When PF5 on clean Cu(111) (coverage 1.14 per nm², intact) is calculated with r²SCAN+rVV10, the shortest nonbonded distance from F of the adsorbed species to Cu of the substrate surface is 3.05 Å and the largest P-F bond length change, adsorbed minus free molecule is 0.007 Å.